First-principles data

With r2SCAN, we obtain for cubic UNaKCsCl₆ (space group No. 216) (remark: doubtful: the cell and its end members may not have kept one structure) an excess enthalpy over a mechanical mixture of Fm-3m Cs₂NaUCl₆ and Fm-3m K₂NaUCl₆ of 0.768 meV/atom.